First-principles data

LDA predicts that Cu substituting for Cd in CdZn3O4 [Pmn21] (1 in 4) has a net spin magnetization integrated over the cell of 1 μ_B and a largest atomic spin magnetic moment of 0.529 μ_B. EV93 gives a substitutional gallium impurity at the cadmium site ($\mathrm{Ga_{Cd}}$) in ZnCdMgS$_{3}$ [Cm] (16.7% Ga) (remark: doubtful: the moment doesn't fit the electron count, so bands are partly filled on this k-mesh) a net spin magnetization integrated over the cell of 0.888 μ_B and a largest atomic spin magnetic moment of 0.301 μ_B. r2SCAN+D3(BJ) predicts that a substitutional hafnium impurity at the yttrium site ($\mathrm{Hf_{Y}}$) (next to 1 Cl) in Y$_{2}$I$_{2}$Cl [C2/m] (1 in 12) has a net spin magnetization integrated over the cell of 1 μ_B and a largest atomic spin magnetic moment of 0.407 μ_B. PBEsol predicts that a neutral Br vacancy in CsSrBr3 [R-3] (30-atom cell) has a net spin magnetization integrated over the cell of 1 μ_B and a largest atomic spin magnetic moment of 0.040 μ_B. r2SCAN+rVV10 predicts that Se substituting for F (site 3 of 3) in K3Ni2F7 [I4/mmm] (1 in 14) (remark: not the ground state; doubtful: the moment doesn't fit the electron count, so bands are partly filled on this k-mesh) has a net spin magnetization integrated over the cell of 8.876 μ_B and a largest atomic spin magnetic moment of 1.764 μ_B. TASK gives a substitutional platinum impurity at the cadmium site ($\mathrm{Pt_{Cd}}$) in cadmium cyanamide [R$\bar{3}$m] (1 in 16) a net spin magnetization integrated over the cell of 1.997 μ_B and a largest atomic spin magnetic moment of 1.291 μ_B. AM05 predicts that a substitutional lead impurity at the aluminum site ($\mathrm{Pb_{Al}}$) in AlZn$_{2}$NO$_{2}$ [Cmc2$_{1}$] (1 in 6) (remark: doubtful) has a net spin magnetization integrated over the cell of 0.339 μ_B and a largest atomic spin magnetic moment of 0.062 μ_B. LDA predicts that Bi substituting for Se (site 2 of 2) in MoSeTe [Imm2] (1 in 8) (remark: doubtful: the moment doesn't fit the electron count, so bands are partly filled on this k-mesh) has a net spin magnetization integrated over the cell of 0.756 μ_B and a largest atomic spin magnetic moment of 0.149 μ_B. N12 gives a substitutional fluorine impurity at the oxygen site ($\mathrm{F_{O}}$) (site 3 of 3) in copper titanate [P$\bar{1}$] (1 in 18) (remark: doubtful) a net spin magnetization integrated over the cell of 0.308 μ_B and a largest atomic spin magnetic moment of 0.470 μ_B. LDA gives a neutral Ta-on-Pb antisite in Pb2AlTaO6 [R-3] (40-atom cell) a net spin magnetization integrated over the cell of 2.943 μ_B and a largest atomic spin magnetic moment of 1.216 μ_B. LDA predicts that Bi substituting for Ge in GeO2 [Ima2] (1 in 12) has a net spin magnetization integrated over the cell of 1 μ_B and a largest atomic spin magnetic moment of 0.345 μ_B. r2SCAN+rVV10 predicts that a substitutional indium impurity at the lead site ($\mathrm{In_{Pb}}$) in PbRb$_{2}$O$_{3}$ [Pnma] (1 in 4) has a net spin magnetization integrated over the cell of 0.998 μ_B and a largest atomic spin magnetic moment of 0.806 μ_B.